DFT results

- step in which adsorbed C₂H₅ and adsorbed O react to give adsorbed CH₃CH and adsorbed OH on Ru(0001): harmonic transition-state theory on rev-vdW-DF2 (remark: this method missed its lab check on barriers) log₁₀(k1/s⁻¹), forward step, per site with θ = 1 for each adsorbed reactant, T = 200 °C 0.0, log₁₀(k1/s⁻¹), forward step, per site with θ = 1 for each adsorbed reactant, T = 300 °C 2.3, log₁₀(k1/s⁻¹), forward step, per site with θ = 1 for each adsorbed reactant, T = 400 °C 4.0, log10 of the reverse rate coefficient in s⁻¹ per surface site at 300 °C, for unit coverages of the reacting species 3.9
- the reaction Mo(PF)F2* → Mo(PF)F* + F* on Mo(110): harmonic transition-state theory on r2SCAN+rVV10//rev-vdW-DF2 (remark: the same calculation in rev-vdW-DF2 missed its lab check on barriers) base-10 logarithm of the forward reaction rate constant in s⁻¹ at 200 °C 10.4, base-10 logarithm of the forward reaction rate constant in s⁻¹ at 300 °C 10.7, base-10 logarithm of the forward reaction rate constant in s⁻¹ at 400 °C 10.8, log10 of the reverse rate coefficient in s⁻¹ per surface site at 300 °C, for unit coverages of the reacting species 8.1